When Ti_Nb in Nb1 Sn5 in Pmma (1 in every 4 substituted) is calculated with r2SCAN+SOC, the electronic density of states near the Fermi level (within about 0.4 eV) is 0.442 states/eV per atom.

When neutral Vac_Ca in Al1 Ca1 Cu1 in I4/mmm (30-atom host supercell) is calculated with LDA, the electronic density of states near the Fermi level (within about 0.4 eV) is 0.441 states/eV per atom.

When Ir1 Mo5 V6 in Immm is calculated with rMS-RPBEl, the electronic density of states near the Fermi level (within about 0.4 eV) is 0.576 states/eV per atom.

We ran PBEsol on a neutral Ga vacancy in LaPdGa2Al4 in P4/mmm (32-atom cell) and found that its electronic density of states near the Fermi level (within about 0.4 eV) is 0.289 states/eV per atom.

We ran GAM on Zn substituting for As (site 1 of 3) in Ba2AuCu3As4 in C222 (1 in 12) and found that its electronic density of states near the Fermi level (within about 0.4 eV) is 0.351 states/eV per atom.

We ran PBEsol on Ba4 Mo2 O1 S7 in C2/m and found that its electronic density of states near the Fermi level (within about 0.4 eV) is 0.443 states/eV per atom, its VRH shear modulus G is 35.24 GPa, its Young's modulus (Voigt–Reuss–Hill average) is 91.30 GPa, its highest Γ-point phonon frequency of the simulation cell is 567.1 cm^-1, its mixing enthalpy with respect to I4/mmm Ba2MoO4 and I4/mmm Ba2MoS4 is -9.809 meV atom⁻¹ and its Poisson's ratio from the Hill-averaged bulk and shear moduli is 0.295.

When neutral Vac_Sc (site 1 of 3) in Bi4 Sb1 Sc5 in Immm (30-atom host supercell) is calculated with r²SCAN, the electronic density of states near the Fermi level (within about 0.4 eV) is 0.292 states/eV per atom.

When neutral La_i in Au1 Cu1 Ge2 La1 in I-4m2 (25-atom host supercell) is calculated with vdW-DF-cx, the electronic density of states near the Fermi level (within about 0.4 eV) is 0.337 states/eV per atom.

When Te_As (6-fold site) in As2 W1 in C2/m (1 in every 24 substituted) is calculated with HSE06, the electronic density of states near the Fermi level (within about 0.4 eV) is 0.302 states/eV per atom.

When Nb_Hf (site 2 of 3) in C5 Hf6 in R-3m (1 in every 18 substituted) is calculated with r²SCAN, the electronic density of states near the Fermi level (within about 0.4 eV) is 0.377 states/eV per atom.

We ran r²SCAN on Ni_Mn in Mn1 Mo2 Ti1 in F-43m (1 in every 8 substituted) and found that its electronic density of states near the Fermi level (within about 0.4 eV) is 0.688 states/eV per atom.

When W_Mo (site 2 of 4) in C3 Mo4 N5 Ti4 in P3m1 (25% W substitution) is calculated with HSE06, the electronic density of states near the Fermi level (within about 0.4 eV) is 0.360 states/eV per atom.